We ran r2SCAN+rVV10 on the band of the Si-O stretch of O bonded to Hf and Si (one mode per cell) at the reacting site before the step O-Hf(C5H5)(NMe2)(OH)* + H2O → O-Hf(C5H5)(OH)2* + HNMe2 (earlier: HfCp(NMe2)3 binds at O-H and loses NMe2 as HNMe2, then H2O replaces the grafted group's NMe2 with OH, releasing HNMe2) on (101) surface of α-cristobalite SiO2 with 4.9 Q³ silanols/nm² (simulation cell of 1.6 nm²) and found that its average bond length for the stretching mode is 1.600 Å, its Cartesian interatomic force constant along the bond is 28.5 eV/Å² and its share of the assigned vibration in the band is 69 %.